First-principles data

## InAlO3 [P63/mmc]
DFT-r2SCAN results
incompressibility: 208 GPa
elastic shear modulus: 99 GPa
elastic modulus: 256 GPa

## cubic Ba2 O6 Pa1 V1 [No. 225]
DFT-r2SCAN results
incompressibility: 145 GPa
elastic shear modulus: 69 GPa
elastic modulus: 178 GPa